Computed values

Ag3In (space group C2/m)
functional: DFT-r2SCAN
400–700 nm absorption cross section per volume of a sphere in water in the small-particle limit: 16 μm²/μm³
700–1350 nm absorption cross section per volume of a sphere in water in the small-particle limit: 2.5 μm²/μm³

Ga2PdPt3 (space group Pmc21)
functional: DFT-r2SCAN
400–700 nm absorption cross section per volume of a sphere in water in the small-particle limit: 17 μm²/μm³
700–1350 nm absorption cross section per volume of a sphere in water in the small-particle limit: 4.2 μm²/μm³